Calculated properties

[LAK on r²SCAN geometries] non-crystalline In–Ga–Zn oxide with [In]:[Ga]:[Zn] = 2:1:2, O atom (neighbours Zn at 1.95 Å (which has 5 O), In at 2.04 Å (5 O), In at 2.10 Å (4 O); 2.86 Å from the defect) at an O vacancy holding one H (charge 0; as H on metal; the missing O was bonded to 2 In and 1 Zn; nearest metals Zn at 1.8 Å, In at 2.2 Å, In at 2.3 Å, Zn at 2.9 Å and Ga at 3.5 Å) (remark: a learned potential made the glass; it may ionize in a larger cell; this form is never the stable one in HSE06): s-orbital spin population in the atom's PAW sphere = 0.008 electrons, p-electron spin moment of the atom within its PAW sphere = 0.080 electrons
[r²SCAN] amorphous InGaZnO4, O atom (neighbours Ga at 1.82 Å (which has 4 O), Zn at 1.97 Å (4 O), In at 2.12 Å (5 O); 4.28 Å from the defect) at an O vacancy holding one H (charge 0; as H on metal; the missing O was bonded to 1 In, 2 Ga and 1 Zn; nearest metals Ga at 1.8 Å, Zn at 2.1 Å, In at 2.3 Å, Ga at 2.4 Å and In at 3.3 Å) (remark: a learned potential made the glass; it may ionize in a larger cell; this form is never the stable one in HSE06): s-orbital spin population in the atom's PAW sphere = 0.006 electrons, p-electron spin moment of the atom within its PAW sphere = 0.045 electrons
[r²SCAN] amorphous In-Ga mixed oxide with a molar In-to-Ga ratio of 1:2, In atom (neighbours O at 2.09, 2.10, 2.15, 2.16, 2.26 and 2.39 Å; nearest metal In at 3.06 Å; 4.87 Å from the defect) at an O vacancy with one H 2.4 Å away (charge 0; as H on metal; the missing O was bonded to 2 In and 1 Ga; the metals nearest to the vacant site are Ga at 1.7 Å, In at 2.0 Å, In at 2.6 Å, In at 3.1 Å and Ga at 3.5 Å) (remark: a learned potential made the glass; this form is never the stable one in HSE06): s-orbital spin population in the atom's PAW sphere = 0.005 electrons, p-electron spin moment of the atom within its PAW sphere = 0.002 electrons, atomic d spin population ρd within the PAW radius = 0.000 electrons
[HSE06 on r²SCAN geometries] non-crystalline In–Ga–Zn oxide with [In]:[Ga]:[Zn] = 1:1:4, Zn atom (neighbours O at 1.97, 1.98, 1.99 and 2.01 Å; nearest metal Ga at 2.83 Å; 5.25 Å from the defect) at an O vacancy with one H 2.2 Å away (charge 0; as H on metal; the missing O was bonded to 4 Zn; the metals nearest to the vacant site are Zn at 1.5 Å, Zn at 2.3 Å, Zn at 2.9 Å, Zn at 3.1 Å and Zn at 3.2 Å) (remark: a learned potential made the glass; it may ionize in a larger cell; this form is never the stable one in HSE06): s-orbital spin population in the atom's PAW sphere = 0.006 electrons, p-electron spin moment of the atom within its PAW sphere = 0.004 electrons, atomic d spin population ρd within the PAW radius = 0.000 electrons
[r²SCAN] non-crystalline In–Ga–Zn oxide with [In]:[Ga]:[Zn] = 5:1:6, O atom (neighbours Ga at 1.92 Å (which has 5 O), Zn at 1.96 Å (4 O), In at 2.09 Å (4 O); 2.94 Å from the defect) at an O vacancy with one H 3.5 Å away (charge 0; as H on metal; the missing O was bonded to 3 In; the metals nearest to the vacant site are In at 2.0 Å, In at 2.3 Å, In at 2.5 Å, In at 2.8 Å and Zn at 3.4 Å) (remark: a learned potential made the glass; it may ionize in a larger cell; this form is never the stable one in HSE06): s-orbital spin population in the atom's PAW sphere = 0.004 electrons, p-electron spin moment of the atom within its PAW sphere = 0.044 electrons
[r²SCAN] amorphous Ga-Zn mixed oxide with a molar Ga-to-Zn ratio of 1:1, Ga atom (neighbours O at 1.81, 1.86, 1.87 and 1.92 Å; nearest metal Ga at 3.04 Å; 4.73 Å from the defect) at an O vacancy holding one H (charge 0; as H on metal; the missing O was bonded to 1 Ga and 3 Zn; nearest metals Zn at 1.8 Å, Zn at 1.9 Å, Ga at 1.9 Å, Ga at 2.9 Å and Zn at 3.0 Å) (remark: a learned potential made the glass; it may ionize in a larger cell; this form is never the stable one in HSE06): s-orbital spin population in the atom's PAW sphere = 0.007 electrons, p-electron spin moment of the atom within its PAW sphere = 0.002 electrons, atomic d spin population ρd within the PAW radius = 0.001 electrons
[LAK on r²SCAN geometries] amorphous In-Ga mixed oxide with a molar In-to-Ga ratio of 1:5, H atom (neighbours In at 1.80 Å (which has 4 O), In at 2.33 Å (5 O); nearest O at 2.49 and 2.53 Å) at an O vacancy holding one H (charge 0; as H on metal; the missing O was bonded to 1 In and 2 Ga; nearest metals Ga at 1.7 Å, In at 1.9 Å, Ga at 2.3 Å, Ga at 3.3 Å and In at 3.4 Å) (remark: a learned potential made the glass; this form is never the stable one in HSE06): s-orbital spin population in the atom's PAW sphere = 0.067 electrons
[HSE06 on r²SCAN geometries] amorphous In-Ga mixed oxide with a molar In-to-Ga ratio of 1:1, O atom (neighbours In at 2.04 Å (which has 3 O), In at 2.07 Å (5 O), In at 2.10 Å (6 O); 2.98 Å from the defect) at an O vacancy with one H 3.2 Å away (charge 0; as H on metal; the missing O was bonded to 1 In and 2 Ga; the metals nearest to the vacant site are In at 1.6 Å, Ga at 2.0 Å, Ga at 2.7 Å, Ga at 3.5 Å and In at 3.7 Å) (remark: a learned potential made the glass; this form is never the stable one in HSE06): s-orbital spin population in the atom's PAW sphere = 0.005 electrons, p-electron spin moment of the atom within its PAW sphere = 0.061 electrons